{"compound": "MnGe4Se5", "space_group": "I4", "method": "HISS", "remark": "not the ground state", "hole effective mass (harmonic mean over directions) [m0]": 0.293, "maximum site-projected spin moment [μB]": 4.672}
{"compound": "O9Pb3Ti2Zr", "space_group": "Pm", "system": "+1.6% [001] uniaxial strain", "method": "PBEsol", "remark": "doubtful", "hole effective mass (harmonic mean over directions) [m0]": 0.533}
{"compound": "BaO6SrTiZr", "space_group": "F-43m", "method": "r2SCAN", "remark": "doubtful", "hole effective mass (harmonic mean over directions) [m0]": 1.235}
{"compound": "BaNiF6 (barium hexafluoronickelate(IV))", "space_group": "R-3m", "system": "+1.5% (0001) biaxial strain", "method": "r2SCAN-L", "hole effective mass (harmonic mean over directions) [m0]": 5.194, "strain energy per atom [meV/atom]": 1.163, "avg. in-plane stress (+ = tension) [GPa]": 1.697}